| Formula | System | Method | Remark | Result |
|---|---|---|---|---|
| the aqueous oxidation of the Si-Si bond of Si(SiH3)2(OH)-SiH3 (a cluster model of silicon) by HO2⁻ | no further explicit waters, etchant at 1 mol/L, multistep oxidation | ωB97M-V/C-PCM//B3LYP-D4 | this method missed its lab check; with so few waters the separated reactants lie too high, so the etchant seems too reactive | free energy of the pre-reaction complex with respect to the isolated reactants at 25 °C -49.9 kJ/mol; G(TS1) − G(separated reactants) for Si–O bond formation with H transfer at 25 °C -7.2 kJ/mol; Gibbs energy of the addition intermediate at 25 °C measured from the isolated reactants -58.6 kJ/mol; ΔG(TS2) vs. separated reactants (Si–O formation, Si–Si and O–O scission, H transfer, 25 °C) -48.5 kJ/mol; Gibbs free energy of the product complex relative to the separated reactants at 25 °C -569.2 kJ/mol |
| reaction of H₃PO₄ with Ga(OH)₂(H₂O)–AsH₂ (model compound for GaAs) that cleaves the Ga–As linkage in aqueous solution | plus 4 explicit H2O, etchant conc. 1 M, route beginning with attachment of the incoming group to the metal | ωB97M-V/SMD//B3LYP-D4 | this method missed its lab check; includes the metal's uptake of water; the metal may hold too few waters | free energy of the pre-reaction complex with respect to the isolated reactants at 25 °C -20.2 kJ/mol; Gibbs energy of activation Δ‡G for TS1 measured from the isolated reactants (formation of the Ga-O bond, 25 °C) 9.7 kJ/mol; G_rel of the 1st intermediate (intact bond, new metal-bound group other than H2O, T = 25 °C, referenced to separated reactants) -34.5 kJ/mol; G_rel of the 2nd TS (2 H transfers, T = 25 °C, zero at isolated reactants) 47.0 kJ/mol; Gibbs free energy change at 25 °C from the separated reactants to the second intermediate, with the bond intact and a new non-water ligand on the metal center -5.0 kJ/mol; Gibbs free energy change from the isolated reactants to transition state 3 (gallium–arsenic bond scission) at 25 °C 0.0 kJ/mol |